Calculated properties

| Compound | Case | Theory | Result |
|---|---|---|---|
| gaseous SiMe3 | name: trimethylsilyl radical | ωB97M-V without VV10//ωB97X-D3(BJ) | dipole moment 0.64 D |
| gaseous Ti(iBu)Cl3 | - | PBE0-D3(BJ) | dipole moment 2.90 D; HOMO energy -8.06 eV; computed HOMO-LUMO gap 5.13 eV; zero-point energy 327.0 kJ/mol; standard entropy at 298 K 457 J/(mol K); harmonic wavenumber of the strongest infrared band 482 cm-1 |
| single gas-phase pair of neutral Si and Cs atoms | lowest electronic state located, positive if the negative end points away from Cs | scalar-relativistic r²SCAN | dipole moment (1.2 Å apart) 3.59 D; dipole moment (1.3 Å apart) 3.77 D; dipole moment (1.4 Å apart) 4.12 D; dipole moment (1.5 Å apart) 4.52 D; dipole moment (1.6 Å apart) 4.91 D; dipole moment (1.8 Å apart) 5.54 D |
| gaseous ScBr2Cl | - | ωB97X-D3(BJ) | dipole moment 0.03 D |
| gaseous C2F3I | name: trifluoroiodoethylene | ωB97M-V without VV10//ωB97X-D3(BJ) | dipole moment 0.95 D |
| gaseous [In(OH)]2 | - | PBE0-D3(BJ) | dipole moment 0.00 D; HOMO energy -5.72 eV; computed HOMO-LUMO gap 4.81 eV; zero-point energy 68.4 kJ/mol; standard entropy at 298 K 348 J/(mol K); harmonic wavenumber of the strongest infrared band 376 cm-1 |
| gaseous Zr(NH2)3 | name: triamidozirconium | ωB97M-V without VV10//ωB97X-D3(BJ) | dipole moment 0.00 D |
| gaseous GaH3(NHMe2) | - | PBE0-D3(BJ) | dipole moment 4.81 D; HOMO energy -7.45 eV; computed HOMO-LUMO gap 6.93 eV; zero-point energy 305.1 kJ/mol; standard entropy at 298 K 346 J/(mol K); harmonic wavenumber of the strongest infrared band 1906 cm-1 |
| gaseous AlH3(OMe2) | - | PBE0-D3(BJ) | dipole moment 4.98 D; HOMO energy -7.41 eV; computed HOMO-LUMO gap 6.96 eV; zero-point energy 269.2 kJ/mol; standard entropy at 298 K 340 J/(mol K); harmonic wavenumber of the strongest infrared band 762 cm-1 |
| gaseous BCl3(AsH3) | name: (arsine)trichloroboron | ωB97M-V without VV10//ωB97X-D3(BJ) | dipole moment 5.34 D |
| single gas-phase pair of neutral Rb and Sb atoms | lowest electronic state located, positive if the negative end points away from Sb | scalar-relativistic r²SCAN | dipole moment (2.2 Å apart) -7.17 D; dipole moment (2.4 Å apart) -7.20 D; dipole moment (2.6 Å apart) -8.15 D; dipole moment (2.8 Å apart) -8.98 D; dipole moment (3 Å apart) -8.70 D |
| gaseous Se(OMe)2 | name: dimethoxoselenium | ωB97M-V without VV10//ωB97X-D3(BJ) | dipole moment 0.54 D |